Calculated properties

When interstitial H in non-crystalline In-Ga oxide of metal ratio In:Ga = 3:1 (180-atom supercell, sample 5) is calculated with HISS + transition-state theory with r2SCAN prefactors (remark: a learned potential made the glass; the activation energy is too high, to judge by measurements), the activation energy of the defect's diffusivity at charge +1, 100 to 400 °C is 1.59 eV and the lg(D$_0$ / cm² s⁻¹), charge state +1, Arrhenius fit over 100–400 °C is -0.6. We ran DD-PBE0 + transition-state theory with r2SCAN prefactors on H interstitial in 3:1:1 (In:Ga:Zn) amorphous In-Ga-Zn oxide (168-atom supercell, sample 7) (remark: a learned potential made the glass; the activation energy is too high, to judge by measurements) and found that its activation energy of the defect's diffusivity at charge +1, 100 to 400 °C is 1.23 eV and its lg(D$_0$ / cm² s⁻¹), charge state +1, Arrhenius fit over 100–400 °C is -1.2. When O vacancy in amorphous In–Zn–O with a cation ratio In:Zn of 5:1 (174-atom supercell, sample 4) is calculated with HSE06 (relaxed in HSE06) + transition-state theory with r2SCAN prefactors (remark: a learned potential made the glass; not checked against measurements; corrected for the glass's own relaxation), the activation energy of the defect's diffusivity at charge +2, 100 to 400 °C is 1.21 eV and the lg(D$_0$ / cm² s⁻¹), charge state +2, Arrhenius fit over 100–400 °C is -2.1. When H interstitial in 10:1:1 (In:Ga:Zn) amorphous In-Ga-Zn oxide (177-atom supercell, sample 3) is calculated with DD-PBE0 + transition-state theory with r2SCAN prefactors (remark: a learned potential made the glass; the activation energy is too high, to judge by measurements), the activation energy of the defect's diffusivity at charge +1, 100 to 400 °C is 1.25 eV and the lg(D$_0$ / cm² s⁻¹), charge state +1, Arrhenius fit over 100–400 °C is -1.1.